First-principles data

compound & theory & remark & thermochemical threshold energy at 0 K [eV] \\
\hline
PCl$_2$⁺ + Br + 2e⁻ channel in electron ionization of gaseous PCl$_2$Br & ωB97M-V//ωB97X-D3(BJ) & not checked against measurements & 11.07 \\
gas-phase dissociative ionization e⁻ + Al(iBu) → Al + iBu⁺ (rearranged) + 2 e⁻ & B2GP-PLYP-D3(BJ)//ωB97X-D3(BJ) & not checked against measurements & 9.22 \\